CoInF₆ (P1̄) by r2SCAN+U → enthalpy of formation -2.47 eV atom⁻¹
CuVCl₃ (P6₃/m) by r2SCAN+rVV10 → enthalpy of formation -1.27 eV atom⁻¹
KIn4 (I4/mmm) by r2SCAN meta-GGA → enthalpy of formation -0.25 eV atom⁻¹
SrNiO₃ (R3̄m) by r2SCAN meta-GGA → enthalpy of formation -1.85 eV atom⁻¹
BaZn2P2 (I4/mmm) by HSEsol → enthalpy of formation -0.80 eV atom⁻¹
ScFeH3 (Pm-3m) by r2SCAN meta-GGA → enthalpy of formation -0.40 eV atom⁻¹
KYGeS₄ (P2₁/m) by r2SCAN+rVV10 → enthalpy of formation -1.46 eV atom⁻¹
Rb₃VCl₅ (P6₃/mcm) by r2SCAN+rVV10 → enthalpy of formation -2.08 eV atom⁻¹
SeIBr (R3) by r2SCAN+D4 → enthalpy of formation 0.03 eV atom⁻¹
monoclinic CoGe (C2/m) by r2SCAN meta-GGA → enthalpy of formation -0.05 eV atom⁻¹
Y₂S₃ (Fddd) by r2SCAN meta-GGA → enthalpy of formation -2.40 eV atom⁻¹ [measured: Y2S3 (P21/m): formation enthalpy -1180 kJ/mol (298 K)]
TiB₂ (R3̄m) by DFT (PBE) → enthalpy of formation -0.68 eV atom⁻¹ [measured: TiB2 (P6/mmm): formation enthalpy -328 kJ/mol, or -1.13 eV/atom (298 K, calorimetry)]
MgRuSn₄ (I4/mcm) by DFT (PBE) → enthalpy of formation -0.19 eV atom⁻¹
NiSe6I2 (P-1) by r2SCAN+rVV10 → enthalpy of formation -0.07 eV atom⁻¹
Re₆BC₃ (P6̄m2) by r2SCAN meta-GGA → enthalpy of formation -0.11 eV atom⁻¹
KMnCrBr₆ (Pc) by r2SCAN+U → enthalpy of formation -1.21 eV atom⁻¹
Rb₂Ag(CN)₂ (P1̄) by r2SCAN meta-GGA → enthalpy of formation -0.09 eV atom⁻¹
GdTe2O5Cl (I4/mmm) by r2SCAN+rVV10 → enthalpy of formation -1.94 eV atom⁻¹
Li₂NiSi (F4̄3m) by r2SCAN meta-GGA → enthalpy of formation -0.34 eV atom⁻¹
CsRbPaF₇ (P2/c) by r2SCAN+rVV10 → enthalpy of formation -3.75 eV atom⁻¹
Cs₂Pd₃Tl₃Pb₂ (R3̄m) by r2SCAN meta-GGA → enthalpy of formation -0.26 eV atom⁻¹
Na2SrP4O12 (I-4) by r2SCAN meta-GGA → enthalpy of formation -2.53 eV atom⁻¹
Li2NiF4 (P4122) by r2SCAN meta-GGA → enthalpy of formation -2.78 eV atom⁻¹
K₃SbS₂F₄ (C2) by r2SCAN meta-GGA → enthalpy of formation -2.16 eV atom⁻¹
Zr₃OsC (P4/mmm) by r2SCAN meta-GGA → enthalpy of formation -0.61 eV atom⁻¹
LiBeRuO₄ (Pnma) by r2SCAN meta-GGA → enthalpy of formation -1.85 eV atom⁻¹
EuZnIO₆ (P312) by r2SCAN meta-GGA → enthalpy of formation -1.48 eV atom⁻¹
PbS (I4₁/a) by DFT (PBE) → enthalpy of formation -0.42 eV atom⁻¹ [measured: PbS (Fm-3m): formation enthalpy -100.4 kJ/mol (298 K)]
LiCo2Se2 (Cmcm) by r2SCAN meta-GGA → enthalpy of formation -0.31 eV atom⁻¹
NH₃SO₂ (C2) by r2SCAN+D4 → enthalpy of formation -0.72 eV atom⁻¹
BaRh6As4 (I4/mmm) by r2SCAN meta-GGA → enthalpy of formation -0.72 eV atom⁻¹
Cr₃VS₄ (P1̄) by r2SCAN meta-GGA → enthalpy of formation -0.99 eV atom⁻¹